Relaxed structures from a DFT study of P on B's site at the As core of the 90° Shockley partial in BAs (F-43m)

They can include metastable forms and reference structures, such as a clean host or a free molecule. Learned potentials proposed many of the starting structures, and made any amorphous part.

The defect in the dipole's cell (As288B287P, charge +1, net moment 1 μB), relaxed in r2SCAN:
576
Lattice="16.5858 -16.6472 0.0114 18.557 16.6472 -0.0169 0 0 13.5337" pbc="T T T"
As 17.339 -14.205 0.028
B 19.249 -13.495 0.025
As 13.305 -11.436 0.024
As 19.16 -11.424 0.017
B 15.253 -10.732 0.021
B 21.075 -10.704 0.011
As 9.288 -8.671 0.018
As 15.212 -8.652 0.015
As 21.044 -8.652 0.008
B 17.169 -7.964 0.013
As 17.181 -5.89 0.012
As 22.987 -5.92 0.003
B 24.932 -5.264 0.019
B 7.256 -5.165 0.01
B 13.266 -5.173 0.008
B 19.144 -5.205 0.008
As 24.962 -3.214 0.03
As 30.651 -3.235 0.005
As 7.19 -3.074 0.002
As 13.34 -3.087 0.008
As 19.219 -3.132 0.007
B 21.192 -2.454 -0.002
B 3.215 -2.427 0.024
B 15.352 -2.416 0.008
As 15.564 -0.342 0.021
B 17.547 0.348 0.003
B 0.991 0.355 0.037
As 17.773 2.421 0.008
As 6.493 2.488 0.005
As 12.058 2.553 0.022
B 19.756 3.117 0.008
B 31.989 3.135 0.033
B 13.993 3.177 0.006
As 25.865 5.133 0.006
As 14.072 5.227 0.007
As 19.882 5.192 -0.001
B 16.015 5.903 0.002
B 21.87 5.873 -0.002
B 27.853 5.853 0.008
As 10.251 7.976 -0.008
As 16.05 7.962 0.004
As 21.902 7.962 0
B 12.19 8.635 0.014
B 17.99 8.66 0
B 23.868 8.667 0.014
As 12.184 10.673 0.033
As 17.976 10.73 0.001
As 23.857 10.761 0.004
B 14.107 11.367 0
B 19.912 11.433 0
As 19.839 13.509 0.002
B 15.948 14.174 -0.001
B 26.908 -2.603 0.12
As 2.992 -0.338 0.066
B 6.743 0.394 0.077
As 30.068 2.378 0.056
B 25.85 3.007 0.063
B 11.601 0.57 0.295
As 27.225 -0.621 0.442
B 9.948 0.565 0.99
As 9.324 2.54 1.524
B 10.282 -5.122 1.648
As 10.303 -3.004 1.588
As 29.503 -0.564 1.56
B 7.365 5.966 1.642
As 14.438 -14.213 1.728
B 16.356 -13.498 1.724
As 16.249 -11.426 1.712
As 22.044 -11.398 1.693
B 12.269 -10.778 1.711
B 18.182 -10.729 1.708
As 12.243 -8.667 1.701
As 18.143 -8.659 1.703
As 23.933 -8.652 1.678
B 8.292 -7.96 1.708
B 14.218 -7.966 1.707
B 20.084 -7.963 1.7
B 25.875 -8.006 1.695
As 25.874 -5.979 1.706
As 14.232 -5.873 1.706
As 20.097 -5.9 1.699
As 8.291 -5.834 1.696
B 16.215 -5.194 1.704
B 22.046 -5.221 1.695
As 22.109 -3.155 1.695
As 4.243 -3.099 1.718
As 16.292 -3.115 1.706
B 29.707 -2.591 1.705
B 24.062 -2.494 1.713
B 6.199 -2.363 1.729
B 12.385 -2.353 1.681
B 18.281 -2.429 1.697
As 18.473 -0.356 1.687
As 24.234 -0.412 1.678
B 20.475 0.339 1.662
B 33.242 0.346 1.695
B 14.688 0.365 1.723
As 14.889 2.44 1.7
As 20.736 2.408 1.679
As 3.646 2.455 1.709
B 28.896 2.989 1.721
B 16.849 3.126 1.698
B 22.781 3.076 1.672
B 5.521 3.195 1.688
B 11.173 3.306 1.682
As 28.84 5.124 1.7
As 16.959 5.197 1.693
As 22.858 5.166 1.684
As 11.201 5.309 1.691
B 24.86 5.832 1.705
B 13.138 5.935 1.696
B 18.922 5.892 1.691
As 13.157 7.97 1.705
As 18.961 7.967 1.692
As 24.879 7.957 1.697
B 15.088 8.654 1.697
B 20.92 8.662 1.691
As 15.074 10.707 1.7
As 20.908 10.747 1.692
B 16.994 11.417 1.694
B 22.861 11.461 1.695
As 16.924 13.484 1.691
B 18.833 14.199 1.693
As 18.625 16.29 1.703
B 27.806 -5.33 1.759
As 27.805 -3.307 1.809
As 12.724 -0.283 1.766
B 3.966 0.376 1.77
As 26.751 2.308 1.806
As 6.034 -0.265 1.868
B 26.193 0.278 1.944
As 9.842 -0.237 3.025
B 8.349 3.277 3.247
B 9.403 -2.297 3.288
B 23.298 0.302 3.339
B 30.243 0.309 3.329
As 8.331 5.298 3.312
As 17.347 -14.203 3.412
B 19.253 -13.49 3.411
As 13.292 -11.446 3.401
As 19.159 -11.425 3.4
B 15.246 -10.741 3.4
B 21.077 -10.721 3.392
As 9.282 -8.678 3.397
As 15.209 -8.659 3.396
As 21.042 -8.666 3.389
B 11.254 -7.95 3.386
B 17.167 -7.969 3.394
B 22.972 -7.983 3.376
As 17.182 -5.894 3.392
As 22.973 -5.945 3.385
As 11.258 -5.831 3.368
B 24.914 -5.319 3.391
B 13.254 -5.158 3.397
B 19.143 -5.205 3.39
B 7.308 -5.107 3.396
As 24.927 -3.301 3.397
As 30.645 -3.213 3.415
As 13.307 -3.063 3.405
As 19.219 -3.134 3.386
As 7.297 -2.97 3.391
B 3.197 -2.43 3.401
B 15.338 -2.408 3.401
B 21.183 -2.448 3.382
As 21.343 -0.373 3.365
As 32.286 -0.385 3.352
As 2.974 -0.34 3.417
As 15.547 -0.335 3.436
B 1 0.357 3.396
B 11.784 0.396 3.44
B 17.556 0.351 3.403
As 17.787 2.423 3.384
As 23.707 2.361 3.401
As 29.981 2.385 3.392
As 12.018 2.482 3.369
As 6.471 2.557 3.394
B 13.965 3.143 3.386
B 19.782 3.116 3.373
B 31.941 3.12 3.388
As 25.844 5.131 3.427
As 14.058 5.208 3.386
As 19.889 5.194 3.377
B 27.843 5.842 3.395
B 16.006 5.891 3.384
B 21.875 5.879 3.375
B 10.25 5.968 3.375
As 10.251 7.991 3.387
As 16.044 7.954 3.386
As 21.911 7.972 3.378
B 12.194 8.634 3.402
B 17.985 8.655 3.383
B 23.887 8.675 3.383
As 12.19 10.664 3.425
As 17.971 10.726 3.384
As 23.886 10.789 3.38
B 14.103 11.38 3.399
B 19.907 11.428 3.382
As 19.83 13.502 3.382
B 15.942 14.179 3.382
B 26.826 -2.599 3.511
B 25.807 3.012 3.486
B 6.924 0.562 3.693
As 26.511 -0.597 3.816
B 8.568 0.557 4.401
As 24.217 -0.569 4.926
As 9.187 2.522 4.925
As 10.29 -3.004 5.038
B 7.373 5.954 5.029
As 14.406 -14.217 5.097
B 16.338 -13.505 5.1
As 16.241 -11.432 5.094
As 22.042 -11.39 5.091
B 12.289 -10.746 5.091
B 18.177 -10.735 5.091
As 12.257 -8.651 5.079
As 18.137 -8.665 5.087
As 23.938 -8.654 5.064
B 8.288 -7.962 5.087
B 14.226 -7.958 5.085
B 20.077 -7.973 5.081
B 25.874 -7.989 5.087
As 25.873 -5.959 5.096
As 14.239 -5.872 5.082
As 20.087 -5.914 5.081
As 8.29 -5.84 5.083
B 27.808 -5.308 5.126
B 16.22 -5.194 5.083
B 22.031 -5.245 5.075
B 10.275 -5.123 5.064
As 22.077 -3.196 5.075
As 4.223 -3.118 5.082
As 16.301 -3.118 5.083
B 24.018 -2.581 5.073
B 29.661 -2.508 5.094
B 6.158 -2.367 5.081
B 18.288 -2.429 5.079
B 12.335 -2.347 5.117
As 18.483 -0.355 5.085
As 29.481 -0.412 5.066
B 20.463 0.344 5.063
B 33.226 0.346 5.055
B 3.847 0.372 5.122
B 14.569 0.371 5.139
As 14.871 2.439 5.083
As 20.713 2.415 5.07
As 3.644 2.461 5.091
B 16.84 3.121 5.069
B 22.734 3.099 5.065
B 28.959 3.092 5.107
B 5.526 3.214 5.092
B 11.124 3.177 5.057
As 11.173 5.235 5.062
As 16.955 5.195 5.074
As 22.841 5.182 5.073
As 28.885 5.179 5.083
B 13.118 5.899 5.079
B 18.919 5.889 5.068
B 24.839 5.864 5.087
As 13.146 7.948 5.088
As 18.959 7.964 5.072
As 24.87 7.973 5.078
B 15.083 8.637 5.078
B 20.917 8.658 5.07
As 15.074 10.691 5.08
As 20.904 10.74 5.071
B 16.992 11.416 5.076
B 22.853 11.449 5.069
As 16.926 13.488 5.074
B 18.838 14.2 5.074
As 18.635 16.292 5.065
As 27.798 -3.277 5.164
As 5.799 -0.285 5.173
As 12.491 -0.259 5.238
As 26.987 2.35 5.166
B 27.525 0.305 5.331
As 8.675 -0.265 6.404
As 11.273 -5.851 6.749
B 9.135 -2.326 6.663
As 21.413 -0.385 6.722
B 23.466 0.298 6.693
B 30.415 0.305 6.729
As 23.724 2.367 6.729
B 19.737 3.12 6.742
B 8.347 3.257 6.659
As 8.323 5.283 6.716
As 17.338 -14.204 6.793
B 19.248 -13.495 6.791
As 13.298 -11.437 6.784
As 19.159 -11.424 6.783
B 15.249 -10.735 6.786
B 21.075 -10.704 6.777
As 9.285 -8.669 6.78
As 15.21 -8.653 6.78
As 21.043 -8.652 6.774
B 11.261 -7.958 6.767
B 17.167 -7.966 6.779
B 22.98 -7.967 6.759
As 17.18 -5.891 6.777
As 22.987 -5.921 6.768
B 24.932 -5.265 6.786
B 7.256 -5.164 6.773
B 13.265 -5.174 6.773
B 19.143 -5.206 6.773
As 24.96 -3.216 6.796
As 30.644 -3.226 6.768
As 7.19 -3.073 6.768
As 13.339 -3.087 6.773
As 19.218 -3.133 6.772
B 21.19 -2.455 6.764
B 3.215 -2.427 6.79
B 15.351 -2.417 6.772
As 32.36 -0.377 6.756
As 2.992 -0.337 6.833
As 15.562 -0.343 6.784
B 17.543 0.348 6.761
B 0.99 0.355 6.802
B 6.743 0.394 6.844
As 17.761 2.421 6.76
As 30.014 2.38 6.789
As 6.494 2.488 6.773
As 12.058 2.553 6.787
B 25.796 3.032 6.788
B 31.954 3.133 6.784
B 13.993 3.177 6.771
As 25.848 5.149 6.768
As 14.072 5.226 6.773
As 19.874 5.195 6.762
B 10.249 5.946 6.751
B 16.015 5.903 6.767
B 21.86 5.881 6.76
B 27.845 5.855 6.768
As 10.251 7.976 6.76
As 16.05 7.962 6.77
As 21.898 7.968 6.764
B 12.19 8.637 6.782
B 17.99 8.66 6.765
B 23.864 8.673 6.76
As 12.183 10.675 6.801
As 17.976 10.731 6.767
As 23.855 10.764 6.763
B 14.104 11.372 6.765
B 19.912 11.433 6.765
As 19.839 13.509 6.768
B 15.943 14.178 6.764
B 26.902 -2.59 6.881
B 11.601 0.57 7.061
As 27.208 -0.597 7.18
B 9.949 0.565 7.757
As 29.494 -0.556 8.325
As 9.326 2.541 8.291
As 23.933 -8.651 8.445
B 10.284 -5.118 8.414
As 10.304 -3.001 8.354
B 12.386 -2.352 8.447
As 18.458 -0.36 8.449
As 24.218 -0.423 8.442
B 20.454 0.331 8.421
As 20.668 2.408 8.422
B 22.676 3.08 8.391
B 11.175 3.306 8.449
As 22.836 5.173 8.449
B 24.838 5.879 8.438
B 7.365 5.967 8.409
As 14.424 -14.214 8.483
B 16.347 -13.499 8.483
As 16.246 -11.427 8.476
As 22.044 -11.398 8.459
B 12.275 -10.772 8.475
B 18.181 -10.731 8.474
As 12.246 -8.661 8.465
As 18.141 -8.66 8.469
B 14.22 -7.965 8.473
B 20.083 -7.965 8.466
B 25.876 -8.005 8.462
B 8.294 -7.95 8.47
As 25.874 -5.977 8.473
As 14.232 -5.872 8.471
As 20.094 -5.903 8.465
As 8.292 -5.826 8.46
B 27.804 -5.321 8.525
B 16.213 -5.196 8.47
B 22.044 -5.226 8.461
As 22.103 -3.162 8.461
As 4.243 -3.099 8.483
As 16.288 -3.116 8.471
B 29.703 -2.583 8.47
B 24.058 -2.504 8.479
B 6.199 -2.363 8.495
B 18.275 -2.434 8.462
As 12.724 -0.282 8.532
B 33.237 0.347 8.456
B 3.966 0.376 8.536
B 14.688 0.365 8.488
As 26.791 2.28 8.46
As 14.888 2.44 8.465
As 3.646 2.455 8.475
B 28.92 3.007 8.488
B 16.848 3.126 8.46
B 5.521 3.195 8.454
As 28.846 5.14 8.458
As 16.956 5.197 8.459
As 11.202 5.309 8.458
B 13.139 5.935 8.463
B 18.918 5.892 8.456
As 13.158 7.97 8.471
As 18.96 7.968 8.458
As 24.867 7.993 8.451
B 15.088 8.655 8.462
B 20.918 8.665 8.456
As 15.074 10.708 8.464
As 20.908 10.749 8.459
B 16.994 11.417 8.459
B 22.861 11.462 8.459
As 16.923 13.485 8.456
B 18.832 14.199 8.458
As 18.622 16.29 8.467
As 27.799 -3.293 8.573
As 6.034 -0.265 8.634
B 26.176 0.269 8.714
As 9.843 -0.236 9.793
B 8.35 3.277 10.014
B 22.972 -7.983 10.143
As 11.265 -5.819 10.135
B 21.159 -2.476 10.148
B 9.405 -2.296 10.056
As 21.291 -0.417 10.128
As 32.29 -0.387 10.117
B 23.226 0.232 10.093
B 30.248 0.303 10.097
As 23.392 2.268 10.113
As 12.021 2.481 10.137
B 19.762 3.117 10.142
As 19.881 5.195 10.146
As 8.331 5.298 10.079
B 21.867 5.883 10.143
B 10.25 5.968 10.142
As 21.908 7.976 10.146
As 23.884 10.795 10.148
B 19.907 11.428 10.149
As 19.83 13.502 10.148
B 15.943 14.177 10.147
As 17.343 -14.203 10.174
B 19.25 -13.49 10.175
As 13.296 -11.445 10.167
As 19.158 -11.425 10.166
B 15.248 -10.741 10.166
B 21.077 -10.721 10.158
As 15.209 -8.66 10.163
As 21.041 -8.666 10.156
As 9.302 -8.64 10.165
B 17.165 -7.972 10.161
B 11.271 -7.931 10.154
As 17.178 -5.899 10.159
As 22.973 -5.944 10.152
B 24.915 -5.317 10.159
B 13.259 -5.153 10.164
B 19.136 -5.214 10.156
B 7.309 -5.105 10.163
As 24.927 -3.298 10.166
As 30.647 -3.216 10.178
As 13.309 -3.059 10.172
As 19.204 -3.149 10.153
As 7.297 -2.969 10.158
B 3.198 -2.432 10.167
B 15.338 -2.407 10.169
As 2.974 -0.34 10.183
As 15.544 -0.335 10.203
B 17.552 0.35 10.171
B 0.999 0.357 10.161
B 11.786 0.396 10.207
As 17.776 2.423 10.153
As 30.001 2.379 10.162
As 6.471 2.557 10.16
B 13.969 3.142 10.155
B 31.952 3.12 10.151
As 14.059 5.207 10.153
As 25.87 5.364 10.164
B 16.007 5.89 10.152
B 27.893 5.889 10.159
As 10.251 7.992 10.154
As 16.045 7.953 10.152
B 12.194 8.636 10.167
B 17.986 8.654 10.151
B 23.882 8.685 10.152
As 12.19 10.667 10.189
As 17.972 10.726 10.15
B 14.104 11.378 10.163
B 26.824 -2.588 10.282
P 25.751 3.021 10.361
B 6.924 0.562 10.46
As 26.512 -0.579 10.601
B 8.568 0.557 11.168
As 24.206 -0.562 11.694
As 9.187 2.521 11.692
As 23.938 -8.654 11.831
As 12.264 -8.645 11.848
B 20.077 -7.974 11.849
As 20.085 -5.915 11.849
B 22.031 -5.246 11.843
B 10.279 -5.119 11.833
As 22.074 -3.198 11.843
As 10.291 -3.001 11.807
B 24.017 -2.578 11.84
B 6.158 -2.367 11.849
B 18.284 -2.432 11.847
As 29.514 -0.44 11.839
B 20.452 0.334 11.835
B 33.23 0.344 11.822
B 16.845 3.121 11.846
B 22.693 3.09 11.848
B 11.125 3.176 11.824
As 11.174 5.235 11.828
As 16.956 5.195 11.844
As 22.842 5.179 11.831
B 13.118 5.899 11.846
B 18.92 5.888 11.841
B 7.373 5.954 11.796
As 18.96 7.963 11.841
B 15.083 8.636 11.845
B 20.918 8.657 11.841
As 15.075 10.69 11.846
As 20.904 10.74 11.84
B 16.993 11.414 11.842
B 22.854 11.448 11.841
As 16.927 13.486 11.841
B 18.84 14.199 11.841
As 18.638 16.291 11.831
As 14.415 -14.218 11.866
B 16.342 -13.505 11.865
As 16.242 -11.431 11.861
As 22.041 -11.39 11.858
B 12.302 -10.739 11.859
B 18.178 -10.735 11.858
As 18.137 -8.665 11.854
B 8.294 -7.953 11.861
B 14.231 -7.955 11.854
B 25.874 -7.988 11.854
As 25.874 -5.958 11.864
As 14.241 -5.87 11.85
As 8.292 -5.833 11.853
B 27.809 -5.308 11.892
B 16.22 -5.195 11.851
As 27.802 -3.276 11.932
As 4.223 -3.118 11.851
As 16.299 -3.119 11.852
B 29.675 -2.524 11.863
B 12.338 -2.346 11.886
As 18.475 -0.359 11.856
As 5.798 -0.285 11.94
B 3.846 0.372 11.888
B 14.571 0.371 11.91
As 14.874 2.439 11.855
As 20.682 2.409 11.85
As 3.642 2.461 11.856
B 29.065 3.1 11.908
B 5.525 3.214 11.858
As 28.905 5.188 11.861
B 24.839 5.89 11.875
As 13.146 7.948 11.854
As 24.867 7.996 11.858
As 12.493 -0.258 12.006
B 27.583 0.244 12.141
As 27.209 2.268 12.14
As 8.674 -0.266 13.171
B 9.135 -2.326 13.431
B 8.346 3.256 13.426
B 11.263 -7.958 13.536
B 22.98 -7.967 13.526
As 11.274 -5.851 13.518
As 21.416 -0.385 13.492
As 32.372 -0.381 13.527
B 23.471 0.301 13.463
B 30.433 0.298 13.501
As 23.757 2.363 13.485
As 8.322 5.283 13.482
B 10.249 5.946 13.517
